Calculated properties

Calculations on polar orthorhombic ZrO2 with Ce substituting for 6.25% of the cations ((111) film, +2% biaxial strain, Zr30Ce2O64 SQS cell, homogeneous polarization switching via the tetragonal phase) with DFT (LDA) (remark: not checked against measurements; the tetragonal structure is distorted) yield an energy barrier for polarization reversal of 17.8 meV per formula unit, an end-point energy difference of the switching path (final minus initial) at fixed dopant arrangement of -3.0 meV per formula unit and a spontaneous polarisation along c, taken as half the switched charge of 47.8 μC/cm².

With transition-state theory on RPBE with r2SCAN+rVV10's prefactor, we obtain for one Mo adatom at the A step of Cu(111), the step with a square microfacet (remark: the same calculation in r2SCAN+rVV10 missed its lab check on barriers; the adatom is metastable, as it's lower once it enters or rearranges the surface; the prefactor is assumed, and may be tenfold off) a frequency per pathway of exchange descent at the step edge at 25 °C of 1.5e+08 s⁻¹, a frequency per pathway of exchange descent at the step edge at 100 °C of 9e+08 s⁻¹, a frequency per pathway of exchange descent at the step edge at 250 °C of 6.8e+09 s⁻¹ and a frequency per pathway of exchange descent at the step edge at 400 °C of 2.1e+10 s⁻¹.